First-principles data

Within r2SCAN + Boltzmann transport with a constant relaxation time, NaAuSn (Pnma, No. 62) (r²SCAN meta-GGA geometry, axes labelled c, a, b from longest to shortest) (remark: this method missed its lab check on Hall coefficients for a constant mean free path) is found to have an ordinary RH (B ∥ a, B → 0, 295 K) of 0.964 ×10⁻¹⁰ m³/C, a low-field Hall coefficient R0 for H ∥ b at T = 295 K of -1.52 ×10⁻¹⁰ m³/C, an ordinary weak-field Hall coefficient at 295 K with the field along the c axis (negative for electron-like carriers) of -4.34 ×10⁻¹⁰ m³/C and a 295 K ordinary Hall coeff. (low field, avg. over directions, − for electrons, + for holes) of -1.63 ×10⁻¹⁰ m³/C. Within r2SCAN+rVV10, HfCl4 adsorbed on the clean β-Si3N4(0001) surface (adsorbed without dissociation, 0.67/nm²) (remark: partly dissociated, with a bond stretched by over 18%; the surface is metastable, as it has a lower form) is found to have a closest bonding distance of adsorbate Hf to surface N of 2.21 Å, a closest bonding distance of adsorbate Cl to surface Si of 2.08 Å and a largest adsorption-induced change in Hf-Cl bond length of 0.435 Å. Within transition-state theory on r2SCAN+rVV10, the ligand transfer F* + HBr → Br* + HF, which hands Br to a top Al atom (originally bonded to 3 O and 3 F) on fluorinated α-Al2O3(0001), with 15.3 F per nm² (1.37 nm² cell) (remark: this method missed its lab check on barriers; a lower path may exist) is found to have a common logarithm of the reaction frequency per free site in s⁻¹ at 150 °C, gas supplied at 1 Torr of -37.5, a common logarithm of the reaction frequency per free site in s⁻¹ at 250 °C, gas supplied at 1 Torr of -29.8, a common logarithm of the reaction frequency per free site in s⁻¹ at 350 °C, gas supplied at 1 Torr of -24.5, a log10 of the rate constant (s⁻¹) from the adsorbed state at 150 °C of -30.1 and a log10 of the rate constant (s⁻¹) from the adsorbed state at 250 °C of -22.2. the reaction CHCHC* → CHC* + CH* on Si-terminated tetragonal WSi2(112) was studied in rev-vdW-DF2 (remark: not checked against measurements; the surface itself rearranges), where its reaction energy with each species adsorbed separately equals 0.10 eV.